First-principles data

substitutional Ti on Al sites at the (112)[1-10] symmetric tilt grain boundary of θ-phase CuAl₂, segregation site: most open Al, boundary area per solute atom = 0.83 nm² | r²SCAN (remark: not checked against measurements) | segregation energy from substitutional solution in the CuAl₂ bulk (negative when the solute is bound): -0.03 eV